DFT results

| formula | symmetry | system | functional | nearest-neighbor distance averaged over all atoms [Å] | film thickness t from the outermost nuclear positions [Å] | minimum atomic pair distance r_min [Å] |
|---|---|---|---|---|---|---|
| CoAgSn2 intermetallic | Pmn2_1 | (100) surface, film 7.8 angstroms in thickness | PBEsol | 2.564 | 5.766 | 2.492 |